First-principles data

SiCl2I adsorbed on Co/Si-terminated CoSi2(110) | rev-vdW-DF2 (remark: some starts fell apart, so it may be short-lived) | closest Si(ads)–Co(surf) contact: 2.22 Å | closest I(ads)–Co(surf) contact: 2.63 Å | d_max(Cl-Si) within the adsorbate: 2.09 Å | Si–I bond length in the adsorbate: 2.75 Å